Computed values

Crystal	Space group	Theory	Remark	Energy of mixing from VRu and CrRu in the Pm-3m structure [meV/atom]
VCrRu2	P4/mmm	BLYP	doubtful: the cell and its end members may not have kept one structure	-37.11